CsLiSnS2 in C2/m; PET-OMAD-S (machine-learned potential); G_VRH: 10.39 GPa; E_Hill: 26.29 GPa; max. Γ phonon freq. (computed cell): 426.0 cm^-1; VRH Poisson's ratio: 0.265; polycrystalline longitudinal sound velocity: 2.899 km s⁻¹; speed of sound (shear waves, polycrystal): 1.639 km s⁻¹
cubic Mo₃Bi in Pm-3n; DFT (PBEsol); G_VRH: 77.59 GPa; E_Hill: 207.8 GPa; elastic constant C11: 344.1 GPa; elastic constant C12: 151.2 GPa; elastic constant C44: 67.07 GPa; VRH Poisson's ratio: 0.339
orthorhombic TaTiC₂ in Pmmn; PET-OMAD-S (machine-learned potential); G_VRH: 166.1 GPa; E_Hill: 412.3 GPa; VRH Poisson's ratio: 0.241; polycrystalline longitudinal sound velocity: 6.954 km s⁻¹; speed of sound (shear waves, polycrystal): 4.062 km s⁻¹; Debye temperature ΘD from the average sound velocity: 614.0 K
antifluorite Li2S in Fm-3m; DFT (PBEsol); G_VRH: 33.62 GPa; E_Hill: 79.65 GPa; elastic constant C11: 85.83 GPa; elastic constant C12: 20.20 GPa; elastic constant C44: 34.17 GPa
orthorhombic Ba₂SrO₃ in Immm; SevenNet-0 (machine-learned potential); G_VRH: 33.50 GPa; E_Hill: 86.29 GPa; VRH Poisson's ratio: 0.288; polycrystalline longitudinal sound velocity: 4.515 km s⁻¹; speed of sound (shear waves, polycrystal): 2.465 km s⁻¹; Debye temperature ΘD from the average sound velocity: 298.6 K
tetragonal GaAsS₄ in I-4; PET-MAD-S 1.6+D3(BJ) (machine-learned potential); G_VRH: 17.12 GPa; E_Hill: 42.21 GPa; elastic constant C11: 44.25 GPa; elastic constant C12: 5.10 GPa; elastic constant C13: 26.63 GPa; elastic constant C33: 48.05 GPa
hexagonal KInO₂ in P6₃/mmc; DFT (PBEsol); G_VRH: 50.08 GPa; E_Hill: 128.1 GPa; elastic constant C11: 187.8 GPa; elastic constant C12: 74.36 GPa; elastic constant C13: 45.72 GPa
orthorhombic Mg₂CdTe₂Se in Cmc2₁; PET-OMAD-S (machine-learned potential); G_VRH: 12.39 GPa; E_Hill: 33.64 GPa; max. Γ phonon freq. (computed cell): 270.2 cm^-1; mixing energy relative to Mg₂CdTe₃ and Mg₂CdSe₃ in the Cmc21 structure: 15.61 meV/atom; VRH Poisson's ratio: 0.358; polycrystalline longitudinal sound velocity: 3.574 km s⁻¹